formula; symmetry; method; result
Sr2MgGa3Sn4; No. 115; r²SCAN; "unscreened Drude plasma energy 5.15 eV; smallest eigenvalue of the unscreened plasma frequency tensor 1.72 eV; energy of the lowest plasmon mode 12.13 eV; opaque-surface solar absorptance α_sol 39 %; visible light transmittance of a 10 nm film 15 %; hyperbolic spectral bandwidth Δ(ħω) 0.39 eV"
La4Ir3; No. 166; r²SCAN; "unscreened Drude plasma energy 3.43 eV; smallest eigenvalue of the unscreened plasma frequency tensor 3.04 eV; energy of the lowest plasmon mode 11.26 eV; opaque-surface solar absorptance α_sol 46 %; visible light transmittance of a 10 nm film 25 %; hyperbolic spectral bandwidth Δ(ħω) 0.00 eV"
TiVIr6; No. 123; r²SCAN; "unscreened Drude plasma energy 5.43 eV; opaque-surface solar absorptance α_sol 34 %; visible light transmittance of a 10 nm film 8 %; hyperbolic spectral bandwidth Δ(ħω) 0.00 eV; interband ε2 averaged over 800–2500 nm 43"
Ca2ScIn3; No. 65; r²SCAN; "unscreened Drude plasma energy 4.09 eV; smallest eigenvalue of the unscreened plasma frequency tensor 3.55 eV; energy of the lowest plasmon mode 11.63 eV; plasmonic figure of merit −ε′/ε″ at 633 nm 0.07; opaque-surface solar absorptance α_sol 39 %; visible light transmittance of a 10 nm film 21 %"
ZrPt2Ag; No. 123; r²SCAN; "unscreened Drude plasma energy 4.77 eV; smallest eigenvalue of the unscreened plasma frequency tensor 3.92 eV; energy of the lowest plasmon mode 10.19 eV; interband threshold energy Eib 0.32 eV; opaque-surface solar absorptance α_sol 49 %; visible light transmittance of a 10 nm film 16 %"
BaSr2RhIn; P4/mmm; r²SCAN; "unscreened Drude plasma energy 3.06 eV; smallest eigenvalue of the unscreened plasma frequency tensor 2.58 eV; energy of the lowest plasmon mode 8.47 eV; plasmonic figure of merit −ε′/ε″ at 633 nm 0.11; opaque-surface solar absorptance α_sol 52 %; visible light transmittance of a 10 nm film 44 %"
BaAu2As2; No. 12; r²SCAN; "unscreened Drude plasma energy 2.09 eV; smallest eigenvalue of the unscreened plasma frequency tensor 1.56 eV; energy of the lowest plasmon mode 12.60 eV; opaque-surface solar absorptance α_sol 50 %; visible light transmittance of a 10 nm film 29 %; hyperbolic spectral bandwidth Δ(ħω) 0.00 eV"
Zr2PN; No. 194; r²SCAN; "unscreened Drude plasma energy 2.92 eV; smallest eigenvalue of the unscreened plasma frequency tensor 2.43 eV; energy of the lowest plasmon mode 17.88 eV; opaque-surface solar absorptance α_sol 43 %; visible light transmittance of a 10 nm film 25 %; hyperbolic spectral bandwidth Δ(ħω) 0.00 eV"
LaIrIn4; No. 51; r²SCAN; "unscreened Drude plasma energy 1.78 eV; smallest eigenvalue of the unscreened plasma frequency tensor 1.71 eV; energy of the lowest plasmon mode 12.45 eV; opaque-surface solar absorptance α_sol 42 %; visible light transmittance of a 10 nm film 16 %; hyperbolic spectral bandwidth Δ(ħω) 0.00 eV"
MgNi4Sn6; No. 121; r²SCAN; "unscreened Drude plasma energy 3.97 eV; smallest eigenvalue of the unscreened plasma frequency tensor 3.34 eV; energy of the lowest plasmon mode 14.30 eV; opaque-surface solar absorptance α_sol 38 %; visible light transmittance of a 10 nm film 23 %; hyperbolic spectral bandwidth Δ(ħω) 0.00 eV"
Ni5InTe; P4/mmm; r²SCAN; "unscreened Drude plasma energy 3.56 eV; smallest eigenvalue of the unscreened plasma frequency tensor 3.30 eV; energy of the lowest plasmon mode 16.66 eV; plasmonic figure of merit −ε′/ε″ at 633 nm 0.73; opaque-surface solar absorptance α_sol 35 %; visible light transmittance of a 10 nm film 33 %"
CuP; No. 63; r²SCAN; "unscreened Drude plasma energy 6.13 eV; smallest eigenvalue of the unscreened plasma frequency tensor 5.47 eV; energy of the lowest plasmon mode 18.05 eV; opaque-surface solar absorptance α_sol 44 %; visible light transmittance of a 10 nm film 41 %; hyperbolic spectral bandwidth Δ(ħω) 0.00 eV"